DFT results

Compound; Space group; Case; Theory; Remark; Result
cubic Ba₃CdF₈; Pm3̄m; -; PBE+D3; -; lowest optical phonon frequency at Γ (imaginary shown as negative) -82.23 cm-1
CdPSe3; -; sheet, +4% biaxial strain in its plane; r2SCAN; doubtful; "energy relative to the unstrained structure 24.24 meV per atom; avg. in-plane σ_2D (tension > 0) 2.507 N/m"
tetragonal ThNi₂P₂; P4/nmm; +2.25% biaxial strain parallel to (100); SevenNet-l3i5 (machine-learned potential); -; "energy relative to the unstrained structure 10.43 meV per atom; average in-plane stress (σ_xx + σ_yy)/2 (tensile > 0) 4.728 GPa"
orthorhombic GaScBN₃; Amm2; constrained to the GaAlBN₃ lattice; HSE06; -; calculated VBM–CBM gap 2.2 eV
orthorhombic KInSTe; Pmm2; -; PET-OMAD-S (machine-learned potential); -; ΔE_f -0.7 eV per atom
cubic AlRuO₃; Pm3̄m; -; MACE-MPA-0 (machine-learned potential); not the ground state; "polycrystalline longitudinal sound velocity 7.029 km/s; polycrystalline shear wave velocity 3.721 km/s; Debye temperature (elastic) 578.8 K"
orthorhombic InGa₂As₃; Imm2; -; PBE; -; lowest optical phonon frequency at Γ (imaginary shown as negative) 58.80 cm-1
monoclinic IrNi₃Ge₂Si₂; Pm; +3% biaxial strain parallel to (001); r²SCAN+rVV10; -; calculated VBM–CBM gap 0.0 eV
orthorhombic ScGaAlN₃; Imm2; -; PBE; -; "lattice parameter along the a axis 3.027 angstrom; length of lattice vector b 4.387 angstrom; unit cell dimension c 9.039 angstrom; volumetric mass density 5.082 g/cm³; average nearest-neighbour interatomic distance 2.085 angstrom; shortest Ga nearest-neighbour distance 2.070 angstrom"
tetragonal niobium phosphide (NbP); I4₁md; under 6 GPa pressure; PET-OMAD-S+D3(BJ) (machine-learned potential); -; lowest optical phonon frequency at Γ (imaginary shown as negative) 187.2 cm-1
hexagonal Li₆PtPb₂; P6̄2m; -; MACE-MPA-0 (machine-learned potential); -; "elastic stiffness constant C44 7.29 GPa; Voigt-Reuss-Hill Poisson ratio ν_VRH 0.303; polycrystalline longitudinal sound velocity 2.725 km/s; polycrystalline shear wave velocity 1.448 km/s; Debye temperature (elastic) 181.4 K"
YAl3O6; C2/m; -; PBEsol; -; calculated VBM–CBM gap 4.3 eV